Q: What does r2SCAN meta-GGA give for AuPd2La in #51?
A: The unscreened plasma energy of the conduction electrons is 3.28 eV, the lowest bare plasma energy over all polarisations is 3.21 eV, the lowest plasmon energy is 9.89 eV, the −ε_1/ε_2 at 633 nm is 0.06, the opaque-surface solar absorptance α_sol is 44 % and the T_vis of a 10 nm film is 27 %.

Task: estimate the r2SCAN meta-GGA result for Mn2FeAl in Pmmm.
Answer: unscreened plasma energy of the conduction electrons 2.36 eV, lowest bare plasma energy over all polarisations 1.31 eV, lowest plasmon energy 17.96 eV, −ε_1/ε_2 at 633 nm 0.09, opaque-surface solar absorptance α_sol 41 % and T_vis of a 10 nm film 22 %

Task: estimate the r2SCAN meta-GGA result for SnCuTi in #139.
Answer: unscreened plasma energy of the conduction electrons 3.36 eV, lowest bare plasma energy over all polarisations 2.63 eV, lowest plasmon energy 15.57 eV, −ε_1/ε_2 at 633 nm 0.03, opaque-surface solar absorptance α_sol 48 % and T_vis of a 10 nm film 29 %

Task: estimate the r2SCAN meta-GGA result for Al2YLa3 in #26.
Answer: unscreened plasma energy of the conduction electrons 1.93 eV, lowest bare plasma energy over all polarisations 1.79 eV, lowest plasmon energy 11.65 eV, −ε_1/ε_2 at 633 nm 0.23, opaque-surface solar absorptance α_sol 39 % and T_vis of a 10 nm film 21 %